DFT results

the RPA on the spins' coupling (on r2SCAN+U's orbitals) run on 2H-BaMnO3 [P63/mmc] finished: energy of antiparallel relative to parallel spins in the random phase approximation = -126 meV per magnetic atom